Simulation summary

With r²SCAN ΔSCF on HSE06 geometries, we obtain for a Ge atom (bonded to 3 Si at 2.40 to 2.66 Å and 1 Ge at 2.45 Å; 2.1 Å from the defect's centre; 6.6 Å into the Si0.5Ge0.5 from the interface) at a Ge vacancy (charge -2; 7.8 Å into the Si0.5Ge0.5 from the interface) in a stack of Si0.5Ge0.5 biaxially strained to match the underlying Si(001) substrate (remark: atoms' shifts narrowly missed their lab check; one small model of the interface) a ΔE_B(Ge 2p) relative to the same atom in the defect-free system of -0.85 eV.